We ran PBE on monoclinic Ge₅Si₃ (space group Cm) (-3% (001) biaxial strain) and found that its a is 26.35 Å, its lattice constant b is 3.863 Å, its lattice parameter c is 6.968 Å, its theoretical density is 4.313 g/cm^3, its mean NN distance is 2.390 Å and its shortest Ge nearest-neighbour distance is 2.387 Å.
When tetragonal Li₃SeS₂ (space group P4/mmm) (at 15 GPa) is calculated with PBE, the DOS within ~0.2 eV of EF is 0.244 states/eV per atom.
We ran r2SCAN on rhombohedral Mn₂STe (space group R-3m) (remark: not the ground state) and found that its DOS within ~0.2 eV of EF is 0.412 states/eV per atom, its average vF is 4.554 10⁵ m/s, its spin polarization P close to the Fermi level is -3.94 % and its largest local magnetic moment (spin contribution) is 4.325 μ_B.
When cubic Zn-Co compound ZnCo (space group Pm-3m) is calculated with LDA, the DOS within ~0.2 eV of EF is 1.442 states/eV per atom, the average vF is 2.153 10⁵ m/s, the spin polarization P close to the Fermi level is -74.04 %, the largest local magnetic moment (spin contribution) is 0.583 μ_B, the GH is 91.65 GPa and the Young's modulus (Voigt–Reuss–Hill average) is 241.0 GPa.